Within PBEsol on HSE06 geometries, a Cu dopant on a Zn site complexed with a vacancy on the O sublattice in zincite (ZnO) (charge 0, spin 1/2, about Cs symmetry, nucleus: Cu with 3 O at 1.91 to 1.95 Å, part of the defect and with the most spin) (remark: not checked against measurements; this charge is never the stable one; not a gapped ground state in this method; the sign means little, as η is near 1) is found to have a ⁶³Cu quadrupole coupling constant C$_{Q}$ of 27.0 MHz. Within PBE0-D3(BJ)/SMD//B3LYP-D4, HF attack on a SiH$_{2}$(GeH$_{3}$)-GeH$_{3}$ cluster representing SiGe with Si–Ge bond rupture in aqueous medium (4 further explicit waters, etchant at 1 mol/L, associative path) (remark: this method missed its lab check) is found to have a Gibbs energy change ΔG for forming the prereaction complex from the separated reactants at 25 °C of 25.9 kJ mol⁻¹, a first transition-state Gibbs energy referenced to infinitely separated reactants (silicon–fluorine bond formation and 2 hydrogen transfers, 25 °C) of 73.0 kJ mol⁻¹, a free energy of intermediate 1 (adduct) at 25 °C with respect to the separated reactants of 69.2 kJ mol⁻¹ and a ΔG of the product complex vs. separated reactants (25 °C) of -15.0 kJ mol⁻¹. Within TASK on r²SCAN geometries, the F-43m GaAs host with yttrium incorporated at 1.56% of the gallium lattice positions (3.4×10²⁰ cm⁻³) (periodic array of neutral dopants, at the undoped r2SCAN lattice, no spin-orbit coupling) (remark: not checked against measurements) is found to have a cell volume times rms matrix element of the dopant potential between conduction states separated by 0.96 Å⁻¹ and lying 0.43 eV from the band edge of 62 eV Å³. Within RPBE on r²SCAN+rVV10 geometries, single Ag atom on free-standing monolayer 1H-WSe$_{2}$ with a single W vacancy (remark: not checked against measurements; leaving the opening costs more; this method shows no barrier at that structure) is found to have a barrier to cross the sheet from its most stable binding site of -0.03 eV. Within r²SCAN-D4//ωB97X-D3(BJ), the gas-phase protolysis SiHFI2 + HF → SiF2I2 + H2 (remark: the same calculation in ωB97M-V missed its lab check on activation energies) is found to have an enthalpic barrier at 298 K from infinitely separated reactants along the singlet reaction path of 112.0 kJ mol⁻¹. Within HISS, the N_O defect in a-In-Ga-O (In/Ga = 1/5) (at an O site originally bonded to Ga at 1.86 Å, Ga at 1.89 Å, In at 2.08 Å) (remark: a learned potential made the glass; not checked against measurements, and a related check on crystals missed; a single hole may be bound too weakly; one site in one model; includes a lasting rearrangement of the glass) is found to have an effective correlation energy U of 1.78 eV. Ti on Au's site at the 1/2⟨110⟩ 60° dislocation in Au [Fm-3m] (Burgers vector 1/2⟨110⟩, line along ⟨110⟩, glide plane (111), one defect per 8.7 Å of line) was studied in RPBE on PBEsol geometries (remark: the same calculation in r2SCAN missed its lab check in other metals; only the best place tried, as it's hardly bound or is repelled), where its defect–dislocation interaction energy, with attraction counted as positive equals -0.06 eV. The reaction Y(OCH3)* + F* + Si(CH3)3(OCH3)(g) → Y(OCH3)2* + SiF(CH3)3(g) at a top Y atom (originally bonded to 8 F) on (010) YF$_{3}$ surface (1.66 nm² cell) was studied in ωB97M-V//r²SCAN+rVV10 (remark: not checked against measurements), where its reaction energy of the ligand's uptake equals -0.02 eV. A Ga atom (neighbours O at 1.86, 1.90, 1.93, 2.00 and 2.05 Å; nearest metal In at 3.10 Å) in a-InGaZnO (In:Ga:Zn = 3:1:1) (defect-free, quenched sample 5) was studied in r2SCAN meta-GGA (remark: not checked against measurements; a learned potential made the glass), where its initial-state chemical shift of the Ga 1s binding energy from its mean in the defect-free film equals 0.09 eV. An ordered monolayer of the carboxylic acid C11H5F17O2 (R-COOH → RCOO* + H*, R = 1H,1H,2H,2H-perfluorodecyl, H* on a surface anion) on adsorbate-free hexagonal-phase La$_{2}$O$_{3}$(0001) (3.74 molecules per nm², 2 per cell) was studied in BEEF-vdW on rev-vdW-DF2 geometries (remark: not checked against measurements; includes a rearrangement of the surface), where its reaction energy per molecule relative to the uncoated surface and gas-phase molecules (negative = favorable) equals -2.67 eV. Within CCSD(T)//ωB97X-D3(BJ), the gas-phase ion-pair formation e⁻ + GaBr3(SMe2) → GaBr2(SMe2)⁺ + Br⁻ + e⁻ (remark: not checked against measurements) is found to have a 0 K thermochemical limit for the reaction of 6.88 eV. Zn diffusion via vacancies in Ti$_{2}$N [P4$_{2}$/mnm] (on Ti's site, paired with a vacancy of Ti) was studied in r2SCAN meta-GGA (remark: not checked against measurements), where its solute–vacancy binding energy (positive = attractive) equals 0.30 eV.